| Crystal | Space group | System | Method | Remark | Result |
|---|---|---|---|---|---|
| Ca₃SiO | No. 74 | hole carriers | HSE06+SOC | - | maximum power factor per unit relaxation time (PF/τ) at 300 K 9.1 ×10¹⁰ W/(m K² s); maximum power factor per unit relaxation time (PF/τ) at 600 K 26 ×10¹⁰ W/(m K² s); maximum power factor per unit relaxation time (PF/τ) at 900 K 45 ×10¹⁰ W/(m K² s) |
| kyawthuite (BiSbO₄) | No. 15 | - | r2SCAN | - | vibrational Helmholtz free energy at 50 K 65 meV per atom; vibrational Helmholtz free energy at 100 K 63 meV per atom; vibrational Helmholtz free energy at 200 K 53 meV per atom; vibrational Helmholtz free energy at 298 K 35 meV per atom; vibrational Helmholtz free energy at 600 K -56 meV per atom; vibrational Helmholtz free energy at 1000 K -232 meV per atom |
| InSnO2F | P4mm | - | r2SCAN+rVV10 and r2SCAN | - | main Raman peak position 181 cm^-1; percent of the area under the Raman spectrum due to the strongest band 51; absolute Raman efficiency of the dominant peak 370 ×10⁻⁹ per cm per sr; summed Raman efficiency ΣS_i (all peaks) 730 ×10⁻⁹ per cm per sr; isotropic average of the electronic dielectric tensor 4.49 |
| Al(IO₃)₃ | No. 173 | - | r2SCAN | signs depend on the cell's orientation | piezo constant e14 -0.04 C/m2; piezo constant e15 0.96 C/m2; piezo constant e31 0.90 C/m2; piezo constant e33 1.26 C/m2 |
| BaAg₂HfS₄ (barium silver hafnium sulfide) | No. 23 | - | r2SCAN and r2SCAN+rVV10 | - | frequency of the highest polar LO mode 377 cm^-1 |
| Sr₃P₂S₈ | No. 167 | - | r2SCAN+rVV10 | - | heat of formation -1.43 eV per atom |
| La₂OTe₂ | No. 72 | hole carriers | HSE06+SOC | - | S at carrier concentration 1e+18 cm⁻³ and T = 600 K 471 μV/K; S at carrier concentration 1e+19 cm⁻³ and T = 600 K 286 μV/K; S at carrier concentration 1e+20 cm⁻³ and T = 600 K 125 μV/K; S at carrier concentration 1e+21 cm⁻³ and T = 600 K 52 μV/K |
| ThNBr | P4/nmm | - | r2SCAN+rVV10 and r2SCAN | - | conduction-band Fröhlich electron–phonon coupling constant 1.90; polaronic binding energy of a conduction electron 84 meV; polaron mass for electrons 0.98 m₀; Fröhlich electron-phonon coupling parameter for holes 2.80; hole polaron binding energy 122 meV; polaron mass for holes 2.9 m₀ |
| P₂S₃ | No. 31 | at 600 K | r2SCAN+rVV10 | - | median phonon MFP for thermal transport 6.7 nm; median velocity of the phonons responsible for heat conduction 2.5 km/s; median τ of heat-carrying phonons 2.5 ps |
| C₇H₆CuIN₄ | No. 5 | - | r2SCAN+SOC | The undoped crystal's own electrons and holes change the coefficient by 10 μV/K or more up to 10¹⁸ per cm³ at 900 K, and the second set's often at heavier doping and lower temperature too. Those values hang on the gap, and on giving electrons and holes the same relaxation time. r2SCAN usually makes a gap too narrow. HSE06 gives these bands a gap of 2.79 eV; The holes are so heavy that they may hop rather than move in bands, which the calculation assumes | Seebeck coefficient along the maximum-conductivity direction at zero doping and T = 900 K -823 μV/K; 900 K undoped thermopower along the axis of second-highest σ 839 μV/K; thermoelectric power of the undoped crystal along its least conducting principal axis at 900 K -783 μV/K |
| NiSi(BO₃)₂ | No. 148 | at 300 K | r2SCAN+U | - | median phonon MFP for thermal transport 57 nm; median velocity of the phonons responsible for heat conduction 5.3 km/s; median τ of heat-carrying phonons 9.7 ps |
| SrLa2Ag3 | P4/mmm | - | r2SCAN | - | superconducting transition temperature for μ* = 0.10 1.5 K; superconducting transition temperature for μ* = 0.16 0.61 K |
| SrMg5Bi4 | P-3m1 | - | r2SCAN+SOC | The undoped crystal's own electrons and holes change the coefficient by 10 μV/K or more up to 10¹⁹ per cm³ at 300 K, up to 10²⁰ at 600 K and up to 10²⁰ at 900 K, and the second set's often at heavier doping and lower temperature too. Those values, of which some even have their sign reversed, hang on the gap, and on giving electrons and holes the same relaxation time. r2SCAN usually makes a gap too narrow. HSE06 gives these bands no gap | intrinsic electrical conductivity in the a direction divided by the relaxation time at 300 K 0.43 ×10¹⁸ per Ω m s; intrinsic electrical conductivity in the a direction divided by the relaxation time at 600 K 2.8 ×10¹⁸ per Ω m s; intrinsic electrical conductivity in the a direction divided by the relaxation time at 900 K 6.6 ×10¹⁸ per Ω m s; intrinsic c-axis conductivity normalised by the relaxation time τ at 300 K 0.70 ×10¹⁸ per Ω m s; intrinsic c-axis conductivity normalised by the relaxation time τ at 600 K 2.5 ×10¹⁸ per Ω m s; intrinsic c-axis conductivity normalised by the relaxation time τ at 900 K 4.5 ×10¹⁸ per Ω m s |
| GaIrSe₃ (gallium iridium selenide) | No. 62 | - | HSE06 | - | ion-clamped dielectric constant 7.66; refractive index 2.77; birefringence 0.454; below-bandgap Fresnel reflectance 0.220; electronic polarizability α_e 20.2 Å³ per formula unit |
| SrBiO₃ (strontium bismuth oxide) | No. 146 | - | r2SCAN | signs depend on the cell's orientation | piezoelectric coefficient d11 -4.8 pC/N; piezoelectric coefficient d14 7.3 pC/N; piezoelectric coefficient d15 -0.5 pC/N; piezoelectric coefficient d22 16.7 pC/N; piezoelectric coefficient d31 0.8 pC/N; piezoelectric coefficient d33 3.6 pC/N |
| K2PdF4 | C2/m | - | r2SCAN | - | rms atomic displacement of potassium per Cartesian direction at 298 K 0.137 Å; rms atomic displacement of palladium per Cartesian direction at 298 K 0.114 Å; rms atomic displacement of fluorine per Cartesian direction at 298 K 0.144 Å |
| Cu3Mo2O9 | Pnma | - | r2SCAN | - | average self-force constant of Cu 200 N/m; average self-force constant of Mo 931 N/m; average self-force constant of O 253 N/m |
| monoclinic TaS3 | P21/m | at 300 K | r2SCAN+rVV10 | metallic, and in good metals electrons carry most of the heat; the lattice part leaves out scattering by electrons, so may be too high | κ_L along a 1.7 W/(m K); LTC along the b-axis 16 W/(m K); κ_L along c 2.9 W/(m K) |
| SmPdAs (samarium palladium arsenide) | No. 186 | hole carriers | HSE06 | - | S at carrier concentration 1e+18 cm⁻³ and T = 600 K -11 μV/K; S at carrier concentration 1e+19 cm⁻³ and T = 600 K -10 μV/K; S at carrier concentration 1e+20 cm⁻³ and T = 600 K -1 μV/K; S at carrier concentration 1e+21 cm⁻³ and T = 600 K 22 μV/K |
| BaSbAsO6 | P312 | at 600 K | r2SCAN | - | κ_L along a 4.8 W/(m K); LTC along the b-axis 4.8 W/(m K); κ_L along c 2.2 W/(m K) |
| Ba3V2S7 | P63 | - | r2SCAN+rVV10 and PBEsol+U | - | elastic stiffness constant C11 58.7 GPa; elastic stiffness constant C12 34.8 GPa; elastic stiffness constant C13 25.7 GPa; elastic stiffness constant C33 71.1 GPa; elastic stiffness constant C44 19.5 GPa |
| MnP₂O₇ | No. 2 | at 300 K | r2SCAN+U | - | lattice component of thermal conductivity (κ_l) 8.0 W/(m K); κ_L (isotopically pure) 8.0 W/(m K); lattice thermal conductivity at a crystallite size of 100 nm 5.7 W/(m K); thermal diffusivity due to phonons 3.7 mm²/s; C_V/V 2.15 MJ/(m³ K); specific-heat-weighted anharmonic phonon linewidth in percent of frequency 1.1 |
| VP₂O₇ | No. 4 | - | r2SCAN+U | - | net spin moment 0.10 Bohr magnetons per atom |
| Ba2FeTaO6 | Fm-3m | at 600 K | r2SCAN+U | - | lattice component of thermal conductivity (κ_l) 3.6 W/(m K); κ_L (isotopically pure) 3.6 W/(m K); lattice thermal conductivity at a crystallite size of 100 nm 3.1 W/(m K); thermal diffusivity due to phonons 1.2 mm²/s; C_V/V 2.93 MJ/(m³ K); specific-heat-weighted anharmonic phonon linewidth in percent of frequency 4.9 |
| Tm₂CuB₄O₁₀ | No. 14 | - | r2SCAN | - | heat capacity per unit mass at constant volume and 298 K 0.411 kJ/(kg K) |
| CdAl₄O₇ (cadmium aluminum oxide) | No. 15 | hole carriers | r2SCAN+SOC | - | maximum power factor per unit relaxation time (PF/τ) at 300 K 14 ×10¹⁰ W/(m K² s); maximum power factor per unit relaxation time (PF/τ) at 600 K 19 ×10¹⁰ W/(m K² s); maximum power factor per unit relaxation time (PF/τ) at 900 K 20 ×10¹⁰ W/(m K² s) |
| BeCdSi₂P₄ | No. 82 | at 600 K | r2SCAN | - | κ_L along a 9.0 W/(m K); LTC along the b-axis 9.0 W/(m K); κ_L along c 8.5 W/(m K) |
| Rb2C2O4 | Pbam | electrons | r2SCAN+SOC | - | S at carrier concentration 1e+18 cm⁻³ and T = 900 K -708 μV/K; S at carrier concentration 1e+19 cm⁻³ and T = 900 K -510 μV/K; S at carrier concentration 1e+20 cm⁻³ and T = 900 K -315 μV/K; S at carrier concentration 1e+21 cm⁻³ and T = 900 K -137 μV/K |
| GeF₃ | No. 225 | hole carriers | r2SCAN+SOC | - | maximum power factor per unit relaxation time (PF/τ) at 300 K 34 ×10¹⁰ W/(m K² s); maximum power factor per unit relaxation time (PF/τ) at 600 K 55 ×10¹⁰ W/(m K² s); maximum power factor per unit relaxation time (PF/τ) at 900 K 70 ×10¹⁰ W/(m K² s) |
| orthorhombic antiperovskite Ca₃GeO | No. 62 | - | r2SCAN | - | ion-clamped dielectric constant 12.9; ionic dielectric constant 16.2; refractive index 3.60; birefringence 0.012; below-bandgap Fresnel reflectance 0.319; electronic polarizability α_e 19.9 Å³ per formula unit |
| Sm₃GaO₆ (samarium gallium oxide) | No. 36 | at 300 K | r2SCAN | - | third- to second-order force ratio F_3/F_2 in percent at classical thermal displacements 16; percentage contribution of four-phonon processes to the scattering of heat-carrying phonons 5; percent of lattice heat conduction due to interband phonon tunneling 7 |
| CaMnP2O7 | P-1 | - | r2SCAN+U and HSE06 | - | ion-clamped dielectric constant 2.78; ionic dielectric constant 5.77; refractive index 1.67; birefringence 0.015; below-bandgap Fresnel reflectance 0.063; electronic polarizability α_e 11.6 Å³ per formula unit |